Computed values

We ran r²SCAN on Hf6CoBi2 in P-62m and found that its colour CIELAB (L*) is 76, its colour CIELAB (a*) is 1, its colour CIELAB (b*) is 2 and its colour CIELAB (C*) is 3. We ran r²SCAN on Ti5C4N in R-3m and found that its colour CIELAB (L*) is 74, its colour CIELAB (a*) is -1, its colour CIELAB (b*) is 2 and its colour CIELAB (C*) is 2.